Simulation summary

Compound	Space group	Method	CIE L*	a*	CIE b*	C*
AuBiSb	C2	r²SCAN+rVV10	84	-1	3	3
δ1-MoN	-	DFT-r2SCAN	70	12	12	17
Ge₄Ir₂ScY	Immm	DFT-r2SCAN	73	-1	-1	1
AlCa₂Ga₄Zn₃	P-4m2	DFT-r2SCAN	80	0.00	2	2
InRhTb₄	F-43m	DFT-r2SCAN	76	-3	-5	6
Mg6Rh2Ir	P-3m1	DFT-r2SCAN	80	2	9	9
B₄BaPt₄	I4/m	DFT-r2SCAN	77	0.00	1	1
Ir₄Zr₃	R-3	DFT-r2SCAN	77	1	3	4
Mn₅Rh₃	Cmmm	DFT-r2SCAN	82	0.00	0.00	0.00
B₆OsTb₂	Pbam	DFT-r2SCAN	72	-1	0.00	1
Sr2In3Sn2	C2/m	DFT-r2SCAN	84	-1	3	4
CClLa₂	R-3m	DFT-r2SCAN	52	6	-2	6
MgPtBi	F-43m	DFT-r2SCAN	64	3	-10	10
WIr2Zn	P4/mmm	DFT-r2SCAN	82	0.00	2	2
MgS₈Zr₄	C2/m	DFT-r2SCAN	59	-7	-11	13
MoNbTa₂	F-43m	DFT-r2SCAN	79	-2	1	2
Sc3CuGe3	C2/m	DFT-r2SCAN	75	0.00	1	1
ZrAgInGa	Pmmm	DFT-r2SCAN	78	-2	-1	3
Th2AuSi3	P-6m2	DFT-r2SCAN	79	0.00	5	5
Ca₃Ni₄Si₄	I-43m	DFT-r2SCAN	78	-3	14	14
Sr3LaRh8	R3m	DFT-r2SCAN	84	2	16	16
Al₃LaSi₂	P6/mmm	DFT-r2SCAN	84	3	-2	3
OPdSc₃	Cmcm	DFT-r2SCAN	76	3	18	19
AgBi₂Ni	P-3m1	DFT-r2SCAN	82	2	-1	2
WMo6	I4/mmm	DFT-r2SCAN	81	1	-1	1
Ta2NbW5	I4/mmm	DFT-r2SCAN	77	4	1	4
Sr2GaSnAs	P21/m	r²SCAN+rVV10	68	-1	0.00	1
Ga₃Ge₂RhSc₃	P-62m	DFT-r2SCAN	76	3	-4	5
AlBaZn	P-6m2	DFT-r2SCAN	75	10	8	13
Au₁₀LaZn₂	Fmmm	DFT-r2SCAN	87	-3	15	15
Pt7Cu	Fm-3m	DFT-r2SCAN	90	0.00	4	4
Ni₂ScY	Fm-3m	DFT-r2SCAN	70	0.00	1	1